Calculated properties

formula, symmetry, method, result
Hf2Ti2C3N, "R-3m, no. 166", r2SCAN, unit-cell parameter a 3.163 Å; unit cell dimension c 30.91 Å
CrCoGe, "Cmcm, no. 63", r2SCAN, unit-cell parameter a 4.051 Å; lattice constant b 7.019 Å; unit cell dimension c 5.312 Å; mass per unit volume 8.072 g/cm³; average nearest-neighbor distance 2.445 Å; mean Cr–neighbor distance (14 nearest neighbors) 2.685 Å